DFT results

According to RPBE ΔSCF on r²SCAN+rVV10 geometries, a C atom (bonded to 3 H and C; C-C 1.51 Å) of intact adsorbed Si(OEt)4 on bare Ru(0001) surface (at a coverage of 0.99/nm²) (remark: not checked against measurements; a charge-transfer final state, so the main line may lie higher) has a core-level C 1s binding-energy shift (relative to C bonded to 3 H and C in gaseous Si(OEt)4, after adding the adsorbate-free surface's work function) of 1.05 eV.
At the r²SCAN ΔSCF on r²SCAN+rVV10 geometries level, a C atom (bonded to 3 H and C; one of 2 alike) of intact adsorbed AlMe2(OiPr) on dried amorphous SiO2 surface with strained, exposed Si and a free OH density of 1.4 nm⁻² (at a coverage of 0.69/nm²) (remark: not checked against measurements; one small patch, and a learned potential made the glass; the surface is metastable, as it has a lower form; at best metastable, as a reacted form is lower) shows a C 1s BE shift from gas-phase Al(CH3)2(OiPr) (reference atom: C bonded to 3 H and C) of 0.60 eV, an initial-state part of the C 1s shift (relative to C bonded to 3 H and C in gaseous AlMe2(OiPr)) of 1.24 eV and a final-state (screening) part of the C 1s shift (relative to C bonded to 3 H and C in gaseous AlMe2(OiPr)) of -0.64 eV.
At the PBEsol ΔSCF on r²SCAN+rVV10 geometries level, a C atom (in C5H8O2; bonded to 3 H and C; one of 2 alike) of reacted acetylacetone (enol) (inserted into a surface Si-Si bond) on NH2/H-terminated Si(100)-(2×1) (one of each per dimer, all NH2 on the same side of the dimer row) (at a coverage of 0.85/nm²) (remark: not checked against measurements; other products may be lower) shows a C 1s binding energy shift relative to C bonded to 3 H and C in gas-phase Hacac (1.49 Å from its heavy neighbor) of -1.82 eV.
At the PBEsol ΔSCF on r²SCAN+rVV10 geometries level, a C atom (in C2H5; bonded to 3 H and C) of reacted ZnEt2 (split into C2H5Zn (on Co and Si) and C2H5 (on Si)) on bare CoSi2(111), ending in a Si-Co-Si trilayer (coverage 0.91 per nm²) (remark: not checked against measurements; other products may be lower) shows a C 1s binding energy shift relative to C bonded to 3 H and C in gas-phase diethylzinc, after adding the work function of the adsorbate-free surface of -1.30 eV.
At the RPBE ΔSCF on r²SCAN+rVV10 geometries level, a C atom (bonded to H and 2 O) of intact adsorbed HCOOH on Mo(110) surface with a 1/2 ML (2×1) oxygen overlayer in threefold sites (at a coverage of 0.89/nm²) (remark: not checked against measurements; at best metastable, as a reacted form is lower) shows a C 1s CLS after adding the surface's pre-adsorption work function (ref. C bonded to H and 2 O in HCOOH gas) of -3.30 eV.
According to r²SCAN ΔSCF on r²SCAN+rVV10 geometries, a C atom (in CH3; bonded to 3 H, and to Hf of the surface) of reacted AlMe3 (split into C2H6Al (on Hf and O) and CH3 (on Hf)) on bare (001) surface of monoclinic HfO2 (at a coverage of 0.95/nm²) (remark: not checked against measurements; the surface is metastable, as it has a lower form; other products may be lower) has a shift in C 1s binding energy from that of C bonded to 3 H and Al in gaseous trimethylaluminum (TMA) of -1.21 eV, an initial-state term of the carbon 1s core-level shift (CLS), taking carbon bonded to 3 H and Al in an isolated Al(CH₃)₃ molecule as zero of 0.33 eV and a final-state (screening) part of the C 1s shift (relative to C bonded to 3 H and Al in gaseous AlMe3) of -1.54 eV.